{"formula": "Sc2YN3", "sg": "P-3m1", "xc": "WC", "remark": "doubtful: it includes the strain energy of another functional's geometry", "total energy with respect to the C2/m configuration with 50% unlike-atom pairs [meV per atom]": -12.53}